DFT results

Tm2CdO2Cl4 in P-3m1, temperature: 300 by Boltzmann equation in r²SCAN+D4 -> ratio of the largest to the smallest principal lattice thermal conductivity at room temperature in r2SCAN with van der Waals interactions 25.3, mean relative phonon linewidth at room temperature (dispersion-corrected r2SCAN) 2.2 %, relative coherence contribution to the lattice thermal conductivity at room temperature (BTE, r2SCAN) 2.00 %